Q: What does r2SCAN meta-GGA give for an O atom (bonded to 3 Zn; to 1 In and 3 Zn without the defect; 2.26 Å from the defect) at an O vacancy (charge +2; the missing O was bonded to 1 In and 2 Zn; nearest metals Zn at 2.0 Å, In at 2.1 Å, Zn at 2.4 Å, Zn at 3.4 Å and Zn at 3.4 Å) in a-In-Zn-O (cation ratio In:Zn = 1:1) (remark: not checked against measurements; a learned potential made the glass; includes a lasting rearrangement of the glass; without the cell's charged background, about 0.2 eV higher per unit of positive charge; with the core hole its sign may differ)?
A: The initial-state chemical shift of the O 1s binding energy from its mean in the defect-free film is -0.04 eV and the initial-state O 1s core-level binding energy shift relative to the same atom in the defect-free structure is 0.15 eV.

Q: What does r2SCAN meta-GGA give for an O atom (bonded to 1 Ga and 2 Zn; to 1 Ga and 3 Zn without the defect; 2.64 Å from the defect) at an O vacancy (charge +2; the missing O was bonded to 1 Ga and 3 Zn; nearest metals Ga at 2.0 Å, Zn at 2.1 Å, Zn at 2.6 Å, Zn at 2.7 Å and Ga at 3.2 Å) in amorphous Ga-Zn oxide (Ga:Zn = 1:5) (remark: not checked against measurements; a learned potential made the glass; without the cell's charged background, about 0.2 eV higher per unit of positive charge; with the core hole its sign may differ)?
A: The initial-state chemical shift of the O 1s binding energy from its mean in the defect-free film is 0.04 eV and the initial-state O 1s core-level binding energy shift relative to the same atom in the defect-free structure is -0.26 eV.

Q: What does r2SCAN meta-GGA give for an O atom (neighbours Ga at 1.82 Å (which has 4 O), Ga at 1.86 Å (4 O), In at 2.19 Å (5 O); 3.24 Å from the defect) at an O vacancy holding one H (charge -1; as H on metal; the missing O was bonded to 1 In, 1 Ga and 2 Zn; nearest metals Zn at 1.8 Å, Zn at 1.9 Å, Ga at 2.1 Å, In at 2.4 Å and In at 3.4 Å) in amorphous multicomponent oxide with In, Ga and Zn cations in a mole ratio of 2:3:1 (remark: not checked against measurements; a learned potential made the glass; metals trap two of the electrons, and in HSE06 such forms are almost never as stable as charge +1; without the cell's charged background, about 0.2 eV higher per unit of positive charge; with the core hole its sign may differ)?
A: The initial-state chemical shift of the O 1s binding energy from its mean in the defect-free film is 0.08 eV and the initial-state O 1s core-level binding energy shift relative to the same atom in the defect-free structure is -0.69 eV.

Q: What does r2SCAN meta-GGA give for an O atom (bonded to 1 In and 3 Zn; 2.85 Å from the defect) at interstitial H (charge -1; as H on metal; nearest metals Zn at 1.6 Å, Zn at 1.7 Å, Zn at 2.9 Å, Zn at 3.2 Å and Zn at 3.2 Å) in a-In-Zn-O (cation ratio In:Zn = 1:5) (remark: not checked against measurements; a learned potential made the glass; usually not the lowest form at this charge; includes a lasting rearrangement of the glass; without the cell's charged background, about 0.2 eV higher per unit of positive charge; with the core hole its sign may differ)?
A: The initial-state chemical shift of the O 1s binding energy from its mean in the defect-free film is -0.11 eV and the initial-state O 1s core-level binding energy shift relative to the same atom in the defect-free structure is -0.42 eV.